DFT results

Calculations on MnZrBr6 (P-31c) with r2SCAN+U+rVV10 yield a theoretical bandgap energy of 2.65 eV.
Calculations on ScZrNiPt (F-43m) with r2SCAN meta-GGA yield a theoretical bandgap energy of 0.00 eV.
With HSE06 hybrid DFT, we obtain for C18H17BrN2O2 (P21) a theoretical bandgap energy of 4.07 eV.
With r2SCAN meta-GGA, we obtain for CdInSnS4 (Imma) a theoretical bandgap energy of 0.00 eV.